DFT results

rVV10 run on PbZnSeTe (P3m1), free-standing 2D crystal, 1L (remark: doubtful) finished: ionization energy = 5.67 eV
DFT-HSE06 run on ilmenite-type ZnSnO3 (R-3), (11-20) surface, 5.3 Å film finished: ionization energy = 7.87 eV
HSEsol run on CsCNSe (Pnma), (100) facet, 12.1 Å thick film finished: ionization energy = 6.02 eV
PBEsol+U run on Ag₂PdCoF₆ (P1̄), (110) facet, 6.4 Å thick film finished: ionization energy = 6.81 eV
DFT-PBEsol run on Fe₂P₂O₇ (ferrous pyrophosphate) (C2/m), (010) facet, 4.0 Å thick film finished: ionization energy = 4.85 eV
TASK run on PbO2 (I4/m), (110) surface, 15.9 Å film finished: ionization energy = 7.95 eV
DFT-HSE06 run on FrAsSe₃ (P2₁), (100) facet, 4.9 Å thick film finished: ionization energy = 4.76 eV
TASK run on SrCaGe (P4/nmm), (100) facet, 22.0 Å thick film finished: ionization energy = 2.47 eV